Simulation summary

| compound | symmetry | system | functional | theoretical band gap [eV] |
|---|---|---|---|---|
| Ag2ZnSiSe2S2 | Pc | - | rev-vdW-DF2 | 0.87 |
| Fe3CoPd2 | P4/mmm | - | DFT (PBEsol) | 0.00 |
| Co2Fe7 | P-31m | - | DFT-LDA | 0.00 |
| CsLiSnBr6 | P312 | - | DFT (PBEsol) | 1.98 |
| HfTaNbMo3 | Cmm2 | - | hybrid DFT (HSE06) | 0.00 |
| SrPbCd2O2S2 | P3m1 | on the lattice of SrPbZn2O2S2 | hybrid DFT (HSE06) | 2.69 |
| CsRbPbBrI3 | Imm2 | - | PBE0 | 2.96 |
| CsKLi2ZrTe4 | P2 | on the lattice of CsKLi2ZrSe4 | DD-RSH-CAM | 2.36 |